Calculated properties

Calculations on P4/nmm LaOBr(001) on C2/m Ga2O3(100) with r2SCAN+rVV10 with HSE06 band edges yield an Ev(LaOBr) - Ev(Ga₂O₃) of 0.0538 eV and an Ec(LaOBr) - Ec(Ga₂O₃) of 0.911 eV. Calculations on Fm-3m NaI(110) on I-42d CuGaS2(110) with r2SCAN+rVV10 yield an ideal work of separation (W_sep) of 0.319 J/m2, a smallest cross-interface atomic separation of 2.75 Å and an interface dipole of -1.19 eV. With r2SCAN+rVV10, we obtain for cubic CdSe(110) on tetragonal AgAlTe₂(101), fit 2 an ideal work of separation (W_sep) of 0.406 J/m2, a smallest cross-interface atomic separation of 2.39 Å and an interface dipole of -0.0676 eV. Calculations on cubic CoSi₂(111) on cubic NaCl(100) with r2SCAN+rVV10 (remark: this method failed a lab check: work of separation) yield an ideal work of separation (W_sep) of 0.277 J/m2.